First-principles data

- cubic Ba2LaTaO6 (Fm-3m): r2SCAN mean Bader charge (Ba) 1.60 e, mean Bader charge (La) 2.09 e, mean Bader charge (Ta) 3.01 e, mean Bader charge (O) -1.38 e
- orthorhombic CeEuAl3O7 (Cmm2): r2SCAN+U mean Bader charge (Ce) 2.18 e, mean Bader charge (Eu) 1.65 e, mean Bader charge (Al) 2.55 e, mean Bader charge (O) -1.64 e